Computed values

With RPBE, we obtain for BaAg [No. 62] (remark: +4.02 eV and +4.41 eV on other faces) a relative adsorption energy E$_{ad}$(C) − E$_{ad}$(CO) at the RPBE level of 4.29 eV.